r²SCAN+rVV10 run on OH-terminated α-cristobalite SiO2(101), 4.9 single SiOH/nm², reaction O-Ni(C5H5)* + H2O → O-Ni(OH)* + CpH (co-reactant's ligand exchange; following O-H* + NiCp2 → O-Ni(C5H5)* + CpH; the grafted Ni is bonded to one O of the surface), 1.63 nm² cell (remark: not checked against measurements) finished: adsorption energy prior to reaction, negative for binding = -0.84 eV, reaction energy from separated reactants to separated products = 0.71 eV, energy change from separated reactants to products still adsorbed on the surface = -0.04 eV, desorption energy of the gas-phase product = 0.75 eV